Computed values

Crystal; Symmetry; System; Theory; Result
CrNb4V2SiO20; P-4; -; r2SCAN meta-GGA; "G 48 GPa; Young's modulus E 107 GPa"
InTh2Sb; Fm-3m; -; r²SCAN+rVV10; calculated Eg 0.0 eV
VSbO5; P2/c; -; r²SCAN+rVV10; signed distance to the hull of all other phases (positive above) 19 meV per atom
NdSbTe; P4/nmm; -; r²SCAN+rVV10; "average surface energy of the equilibrium crystal shape 0.65 J/m^2; proportion of the equilibrium particle surface occupied by the dominant facet type 50 %; flatness of the Wulff polyhedron 1.43; equilibrium crystal shape (ECS) elongation 1; Wadell sphericity of the Wulff polyhedron 0.89; formation energy ΔEf for a 5 nm crystallite -1.243 eV atom⁻¹"
TlNaTe2; I-42d; -; r²SCAN+rVV10; E_form -0.5 eV atom⁻¹
AlGaMo; I41md; (001) facet; RPBE; H adsorption energy (RPBE) -0.11 eV
divanadium pentoxide (V2O5); C2/m; -; r2SCAN meta-GGA; "G 35 GPa; Young's modulus E 88 GPa"
Mo3Al2N6; P6322; -; r2SCAN meta-GGA; E_form -1.0 eV atom⁻¹
HgCa16Ba7Br48; Cm; -; r²SCAN0; calculated Eg 4.3 eV
Mg2SnSiP4; Pc; -; r²SCAN+rVV10; compression modulus 71 GPa
WV7Ta7HfO40; Cm; -; r²SCANh; calculated Eg 3.5 eV
Rb2Ca3Si4Te4O24; R-3; -; HSE06 hybrid DFT; calculated direct band gap 5.51 eV
Zn24Zr8H; P4/mmm; -; r2SCAN meta-GGA; net spin moment 0.0 Bohr magnetons per atom
Ni16GdBa14KO32; Pm; -; r²SCAN+U; compression modulus 70 GPa
Na2ZnSe2; Ibam; (010) surface; r2SCAN meta-GGA; surface formation energy 0.3 J/m^2
Bi2Sb2F15; P1; -; HSE06 hybrid DFT; net spin moment 0.0 Bohr magnetons per atom
ilmenite NaBiO3; R-3; -; the study of doping limits (r²SCAN, against HSE06's band edges); "p-type Fermi-level pinning energy above the valence-band maximum 2.00 eV; n-type pinning energy below the CBM -1.53 eV"
ZnHf; Cmcm; (111) facet; DFT (PBEsol); surface formation energy 1.7 J/m^2
V26RuN27; P-6m2; -; r2SCAN meta-GGA; net spin moment 0.0 Bohr magnetons per atom
In7AsP6; Cmc21; -; r²SCAN+rVV10; E_form -0.3 eV atom⁻¹
WLaCaLiO6; Pc; -; r2SCAN meta-GGA; compression modulus 101 GPa
Li3CoSn2O8; P-1; -; r2SCAN meta-GGA; E_form -1.7 eV atom⁻¹
Sr2C3; C2/m; (010) facet; r²SCAN+rVV10; IP 2.8 eV
Ti2Ir3Al; C2/m; -; r2SCAN meta-GGA; compression modulus 245 GPa